| compound | symmetry | functional | remark | mixing enthalpy (reference states: Se and S, both in space group P3221) [meV atom⁻¹] |
|---|---|---|---|---|
| Se5S4 | P1, #1 | r2SCAN+rVV10 | doubtful: it includes the strain energy of another functional's geometry | 35.97 |